Calculated properties

PBEsol+D3 run on POI₃ (space group Pmn2₁), +1.5% axial strain along [001] at fixed cross-section (remark: doubtful: it relaxed to a cell whose proportions differ from the given one's by over 8%) finished: uniaxial stress σ (positive in tension) = 0.177 GPa
PBE0 run on ScGe₃O₆H₃ (space group R3m), at 1.5 GPa finished: calculated band gap = 3.63 eV
r2SCAN+SOC run on Ti₃Au₃Zn₃Al₂Ga (space group P-1) (remark: doubtful: it includes the strain energy of another functional's geometry) finished: heat of formation = -0.42 eV atom⁻¹
SevenNet-0 (machine-learned potential) run on Co3Ni5 (space group Pmm2) (remark: without LO-TO splitting) finished: highest optical phonon frequency at Γ = 288 cm⁻¹
PBEsol+DMFT run on BaLaFeSnO₆ (space group Pc), at the lattice parameters of SrLaFeSnO₆ finished: largest persistent d-electron local moment in the paramagnet = 4.680 Bohr magnetons, largest equal-time local magnetic moment of any d shell = 4.710 Bohr magnetons
DFT-PBEsol run on Fe2NiAlC (space group P4/mmm) finished: average DOS within approximately ±0.2 eV of the Fermi level = 0.808 states/eV per atom, spin polarisation of the electronic states near the Fermi level = -39.86 %, largest single-site spin moment (m_max) = 0.899 Bohr magnetons, magnetocrystalline anisotropy K per atom (K > 0 for an easy axis) = -0.038 meV/atom, E_MCA/V (easy axis positive) = -0.590 MJ/m³, orbital magnetic moment of the most magnetic element = 0.008 Bohr magnetons
HSE12s run on MnFePtCo (space group Imm2), -3.6% strain applied along the [100] axis (remark: doubtful: it relaxed to a cell whose proportions differ from the given one's by over 8%) finished: average DOS within approximately ±0.4 eV of the Fermi level = 0.322 states/eV per atom, largest single-site spin moment (m_max) = 4.450 Bohr magnetons, E_strain = 10.68 meV/atom, uniaxial stress σ (positive in tension) = -4.543 GPa
B1WC run on AgGaSO (space group P1), P1 order with 60% unlike pairs (remark: doubtful: a label or description may not fit the structure that was computed) finished: optical absorption threshold at 10 per micron = 3.529 eV, reflectivity at 589 nm = 18.11 %, n(589 nm) = 2.481, extinction coefficient k at 589 nm = 0.014, n(193 nm) = 2.355, extinction coefficient k at 193 nm = 1.140
DFT-r2SCAN run on Mn₂IrCo₂PdGa₂ (space group P-4m2) finished: cell volume per atom = 13.1 A^3/atom
DFT-PBEsol run on Ca₂Co₃PdGe₂P₂ (space group C2) finished: cell volume per atom = 15.3 A^3/atom
SCAN+rVV10 run on Ga₃As₂Sb (space group Immm) finished: average DOS within approximately ±0.2 eV of the Fermi level = 0.477 states/eV per atom
DFT-r2SCAN run on Sc₄BiSe₃ (space group Pmmm) finished: average DOS within approximately ±0.4 eV of the Fermi level = 0.575 states/eV per atom, ΔE vs. I4/mmm order = -11.49 meV/atom